Calculated properties

Compound & Space group & System & Functional & Result \\
\hline
tetragonal VIr$_{3}$ & I4/mmm, no. 139 & (100) face, 3.8 Å slab & DFT-PBEsol & work function 5.10 eV \\
trigonal NbW$_{2}$Mo$_{3}$C$_{6}$ & P3m1, no. 156 & boron substituting for carbon (B$_\text{C}$) (site 2 of 6), 5.56% B doping & DFT (LDA) & average DOS within approximately ±0.4 eV of the Fermi level 0.338 states/eV per atom \\